At the rev-vdW-DF2 level, a sheet of BiSbS2I2 (Pmn21) (1 layer) shows a formation energy of -0.50 eV/atom.
At the LDA level, neutral H at an interstitial site in Al5Mn2V (I4/mmm) (32-atom host supercell) shows a density of states within about 0.4 eV of the Fermi level of 0.557 states/eV per atom, a spin polarisation near the Fermi level of -26.64 %, a net spin moment of the cell of 17.59 μB and a largest spin moment on one atom of 2.567 μB.
According to r2SCAN, a substitutional Mg impurity at the In site in Au2InSr (R-3m) (substituted fraction x = 1/8) has a lattice constant a of 4.749 Å, a lattice constant c of 15.55 Å, a mean distance from the doped site to its 6 nearest neighbours of 2.756 Å and a change in volume per atom of -0.207 %.
At the PET-OMat-S (machine-learned potential) level, Na2S3Sb2Se (Pm) shows a volume of 24.3 Å³/atom.
According to WC, B4RuU (Cmmm) has a density of states within about 0.4 eV of the Fermi level of 0.953 states/eV per atom.
At the HSE06 level, Ge substituting for Nb in KNbO3 (Amm2) (1 in 8) (remark: doubtful: it includes the strain energy of another functional's geometry) shows a substitution energy of 7.77 eV.
According to HSEsol+SOC, a (101)-oriented slab of Au4LaY (roughly 10 Å in thickness, outermost Au sites occupied by Pd) has a calculated band gap of 0.00 eV.
According to rVV10, a sheet of NbWS3Se (Pm) (2 layers) (remark: doubtful) has a work function of 5.73 eV.
At the PET-OMat-S (machine-learned potential) level, neutral Li at an interstitial site in Bi2KNa2Rb3 (P3m1) (pure-element reservoirs, 32-atom supercell) shows a formation energy of 0.54 eV.
At the r2SCAN level, neutral O at an interstitial site in Ag3AuS2 (C2/c) (24-atom host supercell) shows a largest shift of a host atom of 0.702 Å.
At the PBEsol level, a (010)-oriented Ag2Se4Tl2U surface (C2/m) (t_film = 6.3 Å) shows a work function of 4.50 eV.
At the r2SCAN level, Pb8S4Se3Te (Pm) (remark: doubtful) shows a hole mass (harmonic mean over directions) of 0.158 m_e.
At the r2SCAN level, a (100)-oriented CaNiO3 surface (I4/mcm) (t_film = 7.6 Å) shows a calculated band gap of 0.00 eV.
According to optB88-vdW, a neutral Ga vacancy (4-fold site) in Ca2Ir4Ga3Al (P-4m2) (30-atom cell, from the pure elements) (remark: doubtful: it includes the strain energy of another functional's geometry) has a formation energy of 1.49 eV.
At the r2SCAN+D3(BJ) level, a 2D sheet of Br2ISc (C2/m) (1 layer thick) shows a formation energy of -1.97 eV/atom.
According to rev-vdW-DF2, a (10-10)-oriented Al3La3RhSn2 surface (P-62m) (t_film = 19.3 Å) has a work function of 3.16 eV.
According to mTASK, MgAg2TiSe4 (I-4) has a calculated smallest direct gap of 2.082 eV.
According to r2SCAN, BeS3SeZn3 (R3m) has a transverse speed of sound in a polycrystal of 3.089 km/s and an elastic Debye temperature of 384.7 K.
According to PBEsol, a (001)-oriented slab of Ag8Au2Zn (ca. 12 Å thick, in the ordered crystal's own setting, outermost Ag sites occupied by Mg) has a work function of 3.69 eV.
At the PBEsol level, a (010)-oriented C2TaZr surface (Pmmn) (t_film = 6.8 Å) shows a surface energy of 1.70 J/m2.
According to r2SCAN, a substitutional Bi impurity at the Ge site in Ag2GeS3 (Cmc21) (substituted fraction x = 1/6) has a lattice constant a of 11.76 Å, a lattice constant b of 6.954 Å, a lattice constant c of 6.678 Å, a mean distance from the doped site to its 4 nearest neighbours of 2.649 Å and a change in volume per atom of 1.618 %.
According to LDA, the (100) surface of Ru5Ir4 (I4/mmm) (12.1 Å film) has a density of states within about 0.2 eV of the Fermi level of 1.156 states/eV per atom.
According to PBEsol, B2Os3U (P6/mmm) has a lattice constant a of 5.510 Å and a lattice constant c of 2.947 Å. In experiments on it, a = 5.523, c = 2.976 Å (hexagonal CeCo3B2 type, subcell).
At the optB88-vdW+U level, Cu3Ni (C2/m) shows a density of states within about 0.4 eV of the Fermi level of 0.289 states/eV per atom.